DFT results

Calculations on Pt₂SnSiS₂ (P2₁, monoclinic) with PET-MAD-S 1.6 (machine-learned potential) yield a bulk modulus of 128 GPa.

Calculations on ordered In₀.₆Ga₀.₄Sb (R3m, rhombohedral) with GGA-PBEsol yield a bulk modulus of 45 GPa.

Calculations on RbBa₂SbO (P4/mmm, tetragonal) with GGA-PBEsol yield a bulk modulus of 39 GPa.

Calculations on GaNbO₄ (I-4m2, tetragonal) with GGA-PBEsol yield a bulk modulus of 181 GPa.